Task: estimate the LDA result for a freestanding sheet of Ge$_2$SSe (Pmc2$_1$) (1-layer-thick film).
Answer: CBM depth below vacuum 3.52 eV

Q: What does r2SCAN give for a (100) slab of CsKPdH$_4$ (I-4m2) (15.2 Å thick film)?
A: The CBM depth below vacuum is 1.69 eV.

Q: What does PBEsol give for a (100) slab of Sr$_2$Ti$_2$Bi$_2$OF$_2$ (I4/mmm) (4.1 Å thick film)?
A: The CBM depth below vacuum is 3.26 eV.

Q: What does PBEsol give for the (100) surface of RbLiBr2 (Immm) (4.3 Å film)?
A: The CBM depth below vacuum is 1.73 eV.